r2SCAN+rVV10 predicts that C6H22BiCl6N3O (space group P-1) has a ΔEf of -0.5 eV/atom.
r2SCAN gives Ti2Au6In (space group C2/m) an average volume per atom of 18 Å³/atom.
r2SCAN gives Ti₃Ni₂Ga₃ (space group P-62m) a mean Bader charge on titanium atoms of 1.35 e, a mean Bader charge on nickel atoms of -1.23 e and a mean Bader charge on gallium atoms of -0.53 e.
r2SCAN+rVV10 gives RbAgThSe₃ (space group Cmcm) a Vzz at the Th nucleus of 12.0 ×10²¹ V/m², an EFG asymmetry parameter η at the Th site of 0.97, a Th quadrupolar coupling constant CQ (absolute value) of 904 MHz and a frequency of the uppermost Th NQR line of 240 MHz.
r2SCAN+rVV10 predicts that Tl₄BiCl₇ (space group C2/m) has a ΔEf of -1.2 eV/atom.
r2SCAN+rVV10 gives Na₃Pu₂Cl₈ (space group C2/m) a ΔEf of -2.3 eV/atom.
r2SCAN predicts that Nb6Ru5Pt (space group C2/m) has a Bader volume averaged over Nb sites of 13.3 Å³, a Bader volume averaged over Ru sites of 18.2 Å³ and a Bader volume averaged over Pt sites of 20.1 Å³.
r2SCAN gives K₃Sc(IO₃)₆ (space group P-1) a NN I–O separation of 1.79 angstrom, a NN Sc–O separation of 2.07 angstrom and a NN K–O separation of 2.69 angstrom.
r2SCAN predicts that Ti₃AlN (space group Cmcm) has a CIELAB lightness of 76, an a* value of 1, a yellowness (b*) of 2 and a metric chroma C*ab of 2.
r2SCAN predicts that TiV₄W₃ (space group P4/mmm) has an average volume per atom of 15 Å³/atom.
r2SCAN gives Ca6Ga5 (space group Immm) an optical reflectivity R at 450 nm of 52 %, an optical reflectivity R at 550 nm of 48 %, an optical reflectivity R at 633 nm of 61 % and an optical reflectivity R at 650 nm of 63 %.
r2SCAN gives anti-rutile dititanium nitride a ρλ along the worst axis of 20.7 ×10⁻¹⁶ Ω m².